Calculated properties

## α-cristobalite SiO2(101) with 4.9 single Si-OH groups per nm², reaction O-SiMe2(NMe2)* + H2 → O-SiHMe2* + HNMe2 (co-reactant's ligand exchange; following O-H* + SiMe2(NMe2)2 → O-SiMe2(NMe2)* + HNMe2; the grafted Si is bonded to one O of the surface), 1.63 nm² cell
transition-state theory on rev-vdW-DF2//r2SCAN+rVV10 results
remark: r2SCAN+rVV10 missed its lab check on barriers
log₁₀ of the rate of crossing the barrier from the gas, per free site, in s⁻¹, at p = 1 Torr and T = 100 °C: -24.1
log₁₀ of the rate of crossing the barrier from the gas, per free site, in s⁻¹, at p = 1 Torr and T = 200 °C: -18.3
log₁₀ of the rate of crossing the barrier from the gas, per free site, in s⁻¹, at p = 1 Torr and T = 300 °C: -14.5
log₁₀ of the rate of crossing the barrier from the gas, per free site, in s⁻¹, at p = 1 Torr and T = 400 °C: -11.8

## substrate-free ZrO2 film with a thickness of 2 cation layers, cut parallel to the (010) plane of the polar Pca21 crystal, polar axis c, with 2 H2O taken up on each face per 27 Å² cell
one-shot HSE06 on r2SCAN+rVV10 orbitals and geometries results
remark: not checked against measurements; sensitive to the arrangement of H; the k-mesh can miss a band edge
energy from the valence band maximum to the vacuum level (average of both surfaces): 8.08 eV
EA (average of both surfaces): 1.64 eV
theoretical bandgap energy (counting any surface states): 6.44 eV

## gas-phase activation of CH4 by Ir(acac)(CO) to give the oxidative-addition product IrH(acac)(CH3)(CO), acac: acetylacetonate
transition-state theory with Eckart tunneling on PW6B95-D3(BJ)//ωB97X-D3(BJ) results
remark: the same calculation in ωB97M-V missed its lab check on rates; in ωB97M-V at 300 °C it's limited by collisions, so only an upper bound; overstated, as the saddle lies below the reactants; may be far slower at low pressure
base-10 logarithm of the limiting high-pressure rate constant k_∞ in cm³ molecule⁻¹ s⁻¹ at 100 °C: -9.2
base-10 logarithm of the limiting high-pressure rate constant k_∞ in cm³ molecule⁻¹ s⁻¹ at 200 °C: -9.2
base-10 logarithm of the limiting high-pressure rate constant k_∞ in cm³ molecule⁻¹ s⁻¹ at 300 °C: -9.2
base-10 logarithm of the limiting high-pressure rate constant k_∞ in cm³ molecule⁻¹ s⁻¹ at 400 °C: -9.1

## reduced-density amorphous InGaZnO4 (ρ = 5.53 g cm⁻³), Zn atom (bonded to 4 O; 2.48 Å from the defect) at interstitial H (charge +1; as a hydroxyl; nearest metals Zn at 2.4 Å, Zn at 2.5 Å, Zn at 2.7 Å, In at 3.1 Å and Ga at 3.4 Å)
r2SCAN meta-GGA results
remark: such values missed their lab check; a learned potential made the glass; includes a lasting rearrangement of the glass
⁶⁷Zn quadrupole coupling constant (C_Q): 17.4 MHz
quadrupole asymmetry parameter η: 0.35